First-principles data

RPBE//rev-vdW-DF2 gives the reaction MoCp(CO)2(NO)* → MoCp(CO)2* + NO* on Mo(110) precovered with 11.4 O per nm² (slab cell with a surface area of 1.75 nm²) (remark: the layer has a lower arrangement that the search missed; the layer rearranges into a higher form than its reference, and a lower one may exist) an ETS relative to the gas-phase reactant of 0.66 eV and a change in transition-state energy from the clean surface, with both energies relative to the gas of 3.62 eV.